- AuCs5O2Te (P4/mmm), +0.75% uniaxial strain parallel to [001]: SevenNet-l3i5 (machine-learned potential) total energy per atom referenced to zero strain 0.188 meV per atom, uniaxial stress (+ tensile, − compressive) 0.195 GPa
- Sr2AlNbO6 (P4/mmm), +1% uniaxial strain along [001]: SevenNet-l3i5+D3(BJ) (machine-learned potential) total energy per atom referenced to zero strain 0.727 meV per atom, uniaxial stress (+ tensile, − compressive) 1.887 GPa